Simulation summary

protolytic elimination of HCl from VOCl3 + HI to form VOCl2I in the gas phase by ωB97X-D3(BJ) → V-I distance (new bond in the first product) 2.47 Å, V-I Mayer bond order (new bond in the first product) 1.25, Hirshfeld charge on the V in the first product 0.39 e, H-Cl distance (new bond in the second product) 1.28 Å, H-Cl Mayer bond order (new bond in the second product) 0.99
α-cristobalite SiO2(101) surface with 4.9 single silanol groups per nm², band of the O-H stretch of hydrogen-bonded OH bonded to Si (the higher in wavenumber of 2 such; one mode per cell) at the reacting site after the step Sn-O-H* + HfCl4 → Sn-O-HfCl3* + HCl (earlier: SnCl4 binds at O-H and loses Cl as HCl, then H2O replaces the grafted group's Cl with OH, releasing HCl (three times)), simulation cell of 1.6 nm² by r2SCAN+rVV10 (remark: such values missed their lab check in r2SCAN+rVV10; the product may have lower forms; rough for a hydrogen-bonded group) → anharmonic wavenumber (Morse estimate) 3472 cm-1
Al2O3 on the As-terminated In0.5Ga0.5As(001) surface, As atom (bonded to 1 H at 1.52 Å, 1 Ga at 2.45 Å and 2 In at 2.60 to 2.61 Å; bonded to the added H; 9.4 Å into the In0.5Ga0.5As from the other interface) at As on Ga's site with added H (charge +1; 8.8 Å into the In0.5Ga0.5As from the interface) in a stack by HSE06 (remark: one small model of the interface; the alloy is an ordered stand-in) → intrinsic-atomic-orbital (IAO) charge of As (ground state) -0.13 e
amorphous ternary oxide containing indium and zinc in a mole ratio of 1 to 1, O atom (bonded to 2 In and 2 Zn at 2.00 to 2.21 Å), defect-free, melt-quenched sample 7 by HSE06 on r2SCAN geometries (remark: such values missed their lab check; a learned potential made the glass) → quadrupole coupling C_Q of ¹⁷O 3.93 MHz
the gas-phase ligand exchange Ta((CH3)3CN)(N(CH3)2)3 + BCl3 → Ta((CH3)3CN)(N(CH3)2)2Cl + BCl2N(CH3)2 by r2SCAN-D4//ωB97X-D3(BJ) (remark: not checked against measurements) → reaction enthalpy at 298 K -159.5 kJ/mol
Ti (P6_3/mmc), isolated 0.46 nm thick (0001) slab, 2-layer slab at 300 K, current in the [1-100] direction by r²SCAN (remark: not checked against measurements; magnetic here, unlike the bulk, perhaps spuriously) → ballistic conductance per width (Fermi level shifted by -0.2 eV) 3.08 G₀/nm, ballistic conductance per width (Fermi level shifted by -0.1 eV) 2.38 G₀/nm, ballistic conductance per width (Fermi level shifted by +0.1 eV) 2.70 G₀/nm, ballistic conductance per width (Fermi level shifted by +0.2 eV) 2.90 G₀/nm
MoCl5 adsorbed on (112)-oriented, Si-terminated tetragonal MoSi2 after prior adsorption of 6.5 Cl atoms/nm², A = 1.24 nm² by rev-vdW-DF2 (remark: the surface itself rearranges; the layer rearranges into a higher form than its reference, and a lower one may exist; an adsorbed state may be short-lived; may include a further rebuilding of the surface) → net Bader charge on the adsorbate -0.63 e, work function change on adsorption 0.13 eV, highest harmonic wavenumber of the adsorbate 418 cm-1
InGaZnO4 (P2/m), Si on Ga's site next to a vacancy of In, with its cations ordered, on the In site with 6 O neighbours at a mean 2.19 Å, net spin 1 μB at charge -1 and 0 μB at charge -2 by r²SCAN (remark: from an extrapolated curve; such values missed their lab check) → relaxation energy (charge -1, from the geometry of charge -2) 0.35 eV, Huang Rhys factor (charge -1, from the geometry of charge -2) 7.1
Ge(100)-(2×1), with one OH and one H on each dimer, and every OH on the same side of the row, band of the Hf-O stretch of O bonded to Ge and Hf (mixed with the motion of the slab's own bonds; Ge-O stretch of O bonded to Ge and Hf; 2 modes per cell) at the reacting site after the step O-H* + Hf(NEtMe)4 → O-Hf(NEtMe)3* + HNEtMe, 1.3 nm² cell by rev-vdW-DF2 (remark: the product may have lower forms) → mean length of the stretching bonds 1.960 Å
hexagonal La2O3 (P-3m1), scandium on the lanthanum site (Sc_La), total spin moment of 1 μB in the +1 charge state and 0 μB in the 0 charge state by r²SCAN (remark: one charge would lose its carrier to a band; the host also self-traps holes; such energies were too low in their lab check) → vertical photoionization energy (hole release from charge +1) 0.65 eV
dissociation of adsorbed SiH3N(CH3)2 into adsorbed N(CH3)2 and SiH3 on the Si-terminated NbSi2(10-12) surface precovered with 13.7 silicon atoms per nm², A = 1.53 nm² by harmonic transition-state theory on RPBE//rev-vdW-DF2 (remark: the surface itself rearranges; the layer has a lower arrangement that the search missed) → log10 of the forward rate constant in s⁻¹ (200 °C) 6.9, log10 of the forward rate constant in s⁻¹ (300 °C) 7.9, log10 of the forward rate constant in s⁻¹ (400 °C) 8.5
one H substituting for O in amorphous In-Si-Zn oxide (In:Si:Zn = 3:1:2), site-averaged by HSE06 (remark: a learned potential made the glass; not checked against measurements) → lowest single-hop barrier (charge +1, from H on metal to a hydroxyl) 1.10 eV, lowest single-hop barrier (charge +1, H moves among the metals) 1.38 eV
a free-standing (111) film of 6 cation layers cut from monoclinic (P21/c) ZrO2, bare, doped with 1 Ti for Zr per 49 Å² cell, dopants in the second cation layer by r2SCAN+rVV10 (remark: not checked against measurements) → solution energy (taking up rutile TiO2 and giving off monoclinic ZrO2) 0.196 eV per Ti, change on doping in the vacuum-level step (face near the dopants minus far face) 0.13 eV
Pt2Al3 (P-3m1), isolated 1.17 nm thick (10-10) slab, 10 atomic layers, Al-terminated on both sides, T = 300 K, transport along [1-210] by r²SCAN (remark: not checked against measurements) → ballistic conductance per width (Fermi level shifted by -0.2 eV) 5.74 G₀/nm, ballistic conductance per width (Fermi level shifted by -0.1 eV) 5.59 G₀/nm, ballistic conductance per width (Fermi level shifted by +0.1 eV) 4.90 G₀/nm, ballistic conductance per width (Fermi level shifted by +0.2 eV) 5.00 G₀/nm
amorphous In-Ga-Zn-O (In:Ga:Zn = 4:1:1), O atom (of a hydroxyl; neighbours Zn at 2.06 Å (which has 4 O), Zn at 2.15 Å (4 O), In at 2.25 Å (6 O); H at 0.973 Å; 0.97 Å from the defect) at interstitial H (charge +1; as a hydroxyl; nearest metals Zn at 2.4 Å, Zn at 2.5 Å, In at 2.6 Å, Ga at 2.6 Å and Ga at 2.8 Å), 1 eV broadening applied, energy calibrant: measured ZnO peak by r2SCAN with a full core hole (remark: such values missed their lab check; a learned potential made the glass) → onset of the O K-edge absorption (where the cross-section reaches 0.25 Mb) 533.64 eV, centroid of the O K-edge absorption (over 528 to 548 eV) 539.20 eV, peak energy of the O K-edge absorption (1st of 2 peaks) 535.7 eV, peak energy of the O K-edge absorption (2nd of 2 peaks) 537.4 eV
the reaction CH3CCHC(CH3)O* → CH3C(O)CHCCH2* + H* on Al/Ru-terminated RuAl(110) by harmonic transition-state theory on r2SCAN+rVV10//rev-vdW-DF2 (remark: the same calculation in rev-vdW-DF2 missed its lab check on barriers; the slab's lower magnetic state isn't used) → log10 of the forward rate constant in s⁻¹ (200 °C) 11.1, log10 of the forward rate constant in s⁻¹ (300 °C) 11.4, log10 of the forward rate constant in s⁻¹ (400 °C) 11.6, log10 of the backward rate constant in s⁻¹ (300 °C, per site at unit coverages) 7.1